CaZnPH (11-20) in P6₃mc, no. 186, 9.9 Å slab | BLYP | EA: 2.32 eV
HgZn₃STe₃ (11-20) in P3m1, no. 156, 10.6 Å slab | r2SCAN meta-GGA | EA: 3.80 eV